Formula & System & Method & Remark & Result \\
\hline
excess carbon atom in a-WN & single cell, highest saddle of the easiest percolating path, neighbours N 1.37, W 2.01, W 2.02, W 2.32 Å, no ZPE & DFT (r2SCAN) & not checked against measurements; a most stable site has a host atom moved to another place, and a lower one may have been missed; a lower path may have been missed; for H in metallic glasses such barriers are mostly above the measured ones; a learned potential made the glass & activation barrier for diffusion 3.50 eV \\
amorphous Al₂O₃ capped with amorphous HfO₂ & O atom (bonded to 3 Al at 1.79 to 2.19 Å and 1 Hf at 2.34 Å; 2.4 Å from the defect's centre; 1.5 Å into the amorphous Al2O3 from the interface) at an O vacancy (charge +2; 0.3 Å into the amorphous Al2O3 from the interface) in a stack & HSE06 ΔSCF & atoms' shifts narrowly missed their lab check; one small model of the interface; includes a wider rearrangement of the stack; atoms move off their sites; the defect has rebonded away from its first site & core-level shift (CLS) of O 1s from its mean binding energy inside the pristine (defect-free) amorphous Al₂O₃ 0.82 eV \\
Si dangling bond back-bonded to three Si atoms near the SiO₂/Si(001) interface (model 3) & 0.8 Å into the Si from interface 2, total charge 0, reaction: Si• + HF → Si-F + H & r²SCAN+rVV10 & one path at one site in one model; the released atom ends up bonded, not free; the products have a lower arrangement; not checked against measurements & final-state energy on the reaction path, measured from the unreacted neutral dangling bond and isolated HF -0.62 eV \\
amorphous mixed oxide of indium, gallium and zinc in the atomic proportions 2:1:2 & Zn atom (bonded to 5 O at 1.96 to 2.20 Å), quenched structure 7, no defects & LAK on r²SCAN geometries & such values missed their lab check; a learned potential made the glass & ⁶⁷Zn quadrupolar coupling constant C_Q 11.0 MHz \\